Calculated properties

With r2SCAN with HSE06 band edges, we obtain for zinc at an interstitial site (Znᵢ) in α-Al₂O₃ (R3̄c, No. 167) (remark: a lower state may be missing; such peaks were too low in GaN) a PL band maximum ħω_max for radiative capture of a VBM hole in charge state 0 of 4.94 eV.

Calculations on silicon at the molybdenum position (Si_Mo) in 3R-MoS₂ with r2SCAN+rVV10 with HSE06 band edges (remark: such peaks were too low in GaN) yield a PL band maximum ħω_max for radiative capture of a VBM hole in charge state -2 of 0.73 eV.

With r2SCAN with HSE06 band edges, we obtain for arsenic at the copper position (As_Cu) in cuprite Cu₂O (remark: a charge may not be stable; such peaks were too low in GaN) a PL band maximum ħω_max for radiative capture of a VBM hole in charge state -1 of 0.99 eV.

With r2SCAN with HSE06 band edges, we obtain for phosphorus at an interstitial site (Pᵢ) in baddeleyite (O₂Zr) (remark: a lower state may be missing; such peaks were too low in GaN) a PL peak position for radiative electron capture by the +2 charge state of 1.41 eV.

Calculations on tungsten at an interstitial site (Wᵢ) in zincblende GaP (F4̄3m, No. 216) with r2SCAN with HSE06 band edges (remark: a lower state may be missing; such peaks were too low in GaN) yield a PL peak position for radiative electron capture by the +1 charge state of 1.06 eV.

With r2SCAN with HSE06 band edges, we obtain for bismuth at the indium position (Bi_In) in bixbyite In₂O₃ (Ia3̄, No. 206) (on the 24d site with 6 O neighbours at a mean 2.19 Å) (remark: such peaks were too low in GaN) a PL band maximum ħω_max for radiative capture of a VBM hole in charge state +1 of 0.79 eV.

With r2SCAN with HSE06 band edges, we obtain for nickel at the tin position (Ni_Sn) in rutile O₂Sn (P4₂/mnm, No. 136) (remark: such peaks were too low in GaN; this method missed its lab check on levels) a PL band maximum ħω_max for radiative capture of a VBM hole in charge state -1 of 1.35 eV.

With r2SCAN with HSE06 band edges, we obtain for Fe on Ge's site in alpha-quartz GeO2 (P3121) (remark: such peaks were too low in GaN; this method missed its lab check on levels) a PL band maximum ħω_max for radiative capture of a VBM hole in charge state -1 of 1.93 eV.

Calculations on arsenic at the yttrium position (As_Y) in rhombohedral FOY with r2SCAN with HSE06 band edges (remark: such peaks were too low in GaN) yield a PL peak position for radiative electron capture by the +2 charge state of 1.64 eV.

With r2SCAN with HSE06 band edges, we obtain for tantalum at an interstitial site (Taᵢ) in orthorhombic HfO₄Zr (Cmmm, No. 65) (remark: a lower state may be missing; an unsure finite-size correction; such peaks were too low in GaN) a PL band maximum ħω_max for radiative capture of a VBM hole in charge state +3 of 2.27 eV.

Calculations on nickel at the titanium position (Ni_Ti) in cubic O₃SrTi (Pm3̄m, No. 221) with r2SCAN with HSE06 band edges (remark: such peaks were too low in GaN; this method missed its lab check on levels) yield a PL peak position for radiative electron capture by the 0 charge state of 0.91 eV.

With r2SCAN with HSE06 band edges + a polaron self-interaction correction, we obtain for potassium at the hafnium position (K_Hf) in monoclinic HfO₂ (P2₁/c, No. 14) (remark: such peaks were too low in GaN) a PL peak position for radiative electron capture by the -2 charge state of 2.50 eV.

With r2SCAN with HSE06 band edges, we obtain for vanadium at the silicon position in alpha-quartz O₂Si (remark: such peaks were too low in GaN; this method missed its lab check on levels) a PL peak position for radiative electron capture by the +1 charge state of 3.28 eV.

Calculations on oxygen at the tellurium position (O_Te) in zincblende TeZn with r2SCAN+rVV10 with HSE06 band edges (remark: a charge may not be stable; such peaks were too low in GaN) yield a PL band maximum ħω_max for radiative capture of a VBM hole in charge state -1 of 1.51 eV.

Calculations on nickel at the gallium position (Ni_Ga) in zincblende AsGa (F4̄3m, No. 216) with r2SCAN with HSE06 band edges (remark: such peaks were too low in GaN; this method missed its lab check on levels) yield a PL peak position for radiative electron capture by the 0 charge state of 0.72 eV.

Calculations on erbium at the aluminum position (Er_Al) in 2H-AlN with r2SCAN with HSE06 band edges + a polaron self-interaction correction (remark: such peaks were too low in GaN) yield a PL peak position for radiative electron capture by the +1 charge state of 4.53 eV.

Calculations on oxygen at an interstitial site (Oᵢ) in fluorite CaF₂ with r2SCAN with HSE06 band edges (remark: a lower state may be missing; the guest may have taken a host atom's site; such peaks were too low in GaN) yield a PL band maximum ħω_max for radiative capture of a VBM hole in charge state -2 of 3.44 eV.

Calculations on hafnium at the tungsten position (Hf_W) in 2H-Se₂W with r2SCAN+rVV10 with HSE06 band edges (remark: such peaks were too low in GaN) yield a PL band maximum ħω_max for radiative capture of a VBM hole in charge state -2 of 0.76 eV.

Calculations on H on O's site in HfSiO4 (I41/amd) with r2SCAN with HSE06 band edges (remark: the carriers may be the host's own; such peaks were too low in GaN; this method missed its lab check on levels) yield a PL band maximum ħω_max for radiative capture of a VBM hole in charge state -1 of 3.37 eV.

Calculations on tungsten at an interstitial site (Wᵢ) in zincblende CdS with r2SCAN with HSE06 band edges (remark: a lower state may be missing; an unsure finite-size correction; such peaks were too low in GaN) yield a PL peak position for radiative electron capture by the +4 charge state of 0.81 eV.

Calculations on tin at the scandium position (Sn_Sc) in cubic O₃Sc₂ (on the 8a site with 6 O neighbours at a mean 2.12 Å) with r2SCAN with HSE06 band edges (remark: such peaks were too low in GaN; this method missed its lab check on levels) yield a PL band maximum ħω_max for radiative capture of a VBM hole in charge state -1 of 2.64 eV.

Calculations on antimony at the selenium position (Sb_Se) in cristobalite-like GeSe₂ (I4̄2d, No. 122) with r2SCAN+rVV10 with HSE06 band edges (remark: such peaks were too low in GaN; this method missed its lab check on levels) yield a PL band maximum ħω_max for radiative capture of a VBM hole in charge state -1 of 1.31 eV.

Calculations on tungsten at the scandium position (W_Sc) in monoclinic Al₇N₈Sc (Cm, No. 8) (an ordered alloy) with r2SCAN with HSE06 band edges (remark: such peaks were too low in GaN) yield a PL peak position for radiative electron capture by the +2 charge state of 2.06 eV.

Calculations on nitrogen at the oxygen position (N_O) in anatase O₂Ti with r2SCAN with HSE06 band edges (remark: such peaks were too low in GaN; this method missed its lab check on levels) yield a PL peak position for radiative electron capture by the 0 charge state of 0.90 eV.

With r2SCAN with HSE06 band edges, we obtain for tin at the yttrium position (Sn_Y) in orthorhombic F₃Y (remark: such peaks were too low in GaN; this method missed its lab check on levels) a PL band maximum ħω_max for radiative capture of a VBM hole in charge state 0 of 3.14 eV.

With r2SCAN with HSE06 band edges, we obtain for B on O's site in ferroelectric LiTaO3 (R3c) (remark: such peaks were too low in GaN) a PL band maximum ħω_max for radiative capture of a VBM hole in charge state +3 of 1.25 eV.

Calculations on chlorine at an interstitial site (Clᵢ) in monoclinic Al₇InN₈ (Cm, No. 8) (an ordered alloy) with r2SCAN with HSE06 band edges (remark: a lower state may be missing; not converged with the cell's size; such peaks were too low in GaN) yield a PL band maximum ħω_max for radiative capture of a VBM hole in charge state -1 of 2.40 eV.

With r2SCAN with HSE06 band edges, we obtain for Cr on Ga's site in ZnInGaO4 (R3m) (remark: such peaks were too low in GaN; this method missed its lab check on levels) a PL band maximum ħω_max for radiative capture of a VBM hole in charge state 0 of 1.00 eV.

Calculations on vanadium (V, which isn't a vacancy) on Zn's site in wurtzite ZnO (P63mc) with r2SCAN with HSE06 band edges (remark: an unsure finite-size correction; such peaks were too low in GaN; this method missed its lab check on levels) yield a PL peak position for radiative electron capture by the +3 charge state of 0.68 eV.

With r2SCAN+rVV10 with HSE06 band edges, we obtain for Bi on S's site in 2H-WS2 (P63/mmc) (remark: such peaks were too low in GaN; this method missed its lab check on levels) a PL peak position for radiative electron capture by the 0 charge state of 1.20 eV.

Calculations on chromium at the aluminum position (Cr_Al) in CuAu-ordered AlAs₂Ga (P4̄m2, No. 115) (an ordered alloy) with r2SCAN with HSE06 band edges (remark: such peaks were too low in GaN; this method missed its lab check on levels) yield a PL band maximum ħω_max for radiative capture of a VBM hole in charge state -1 of 0.91 eV.

Calculations on vanadium at the aluminum position in monoclinic Al₇BN₈ (Cm, No. 8) (an ordered alloy, on the 4b site with 4 N neighbours at a mean 1.90 Å) with r2SCAN with HSE06 band edges (remark: such peaks were too low in GaN; this method missed its lab check on levels) yield a PL band maximum ħω_max for radiative capture of a VBM hole in charge state 0 of 1.79 eV.